Simulation summary

Task: estimate the optB88-vdW//rev-vdW-DF2 result for the decomposition of adsorbed Al(N(CH3)2)(CH3) to adsorbed Al(CH3) and N(CH3)2 fragments on the Al-terminated (110) surface of γ-TiAl (remark: this method puts whole depositions too far uphill).
Answer: ΔE of reaction with adsorbates at infinite separation 0.21 eV

Q: What does rev-vdW-DF2//r2SCAN+rVV10 give for the reaction [C5H14NSi]* + AlMe3 → Me* + [C5H14NSi]AlMe2* (AlMe3 = trimethylaluminium) at a full inhibitor layer of (dimethylamino)trimethylsilane (bound by SiMe3(NMe2) → SiC5H14N* + ½ H2; 1.9 per nm²) on pristine Ru(0001) (1.57 nm² cell) (remark: not checked against measurements; other bonds change too)?
A: The ΔE, separated reactants → adsorbed products is -0.70 eV.

Q: What does rev-vdW-DF2 give for the reaction Co(cyclo[CCHCHCHCH])* → Co* + cyclo[CCHCHCHCH]* on Co/Si-terminated CoSi(100) (remark: this method puts whole depositions too far uphill)?
A: The ΔE of reaction with adsorbates at infinite separation is 1.32 eV.

Q: What does HSE06-D3(BJ)//r2SCAN+rVV10 with a ωB97M-V cluster correction give for the reaction Si-H* + MoOCl4 → Si-(MoOCl4·H)* on H-passivated 4H-SiC(0001) with one H atom per top-layer Si (0.98 nm² cell) (remark: not checked against measurements; on the hexagonally stacked one of this polytype's two terraces)?
A: The ΔE, separated reactants → adsorbed products is -0.83 eV.